- Al(C2H5)2(dmap) adsorbed on Al-terminated Ni2Al3(10-11), dmap: 1-dimethylamino-2-propoxide: rev-vdW-DF2 shortest Al-Al bond length at the adsorbate/surface interface 2.77 Å, shortest adsorbate-to-substrate O–Al bond distance 1.87 Å, shortest adsorbate-to-substrate N–Al bond distance 2.27 Å, intra-adsorbate Al–C bond length 2.01 Å, maximum C-C bond length within the adsorbate 1.54 Å, intra-adsorbate Al–O bond length 1.92 Å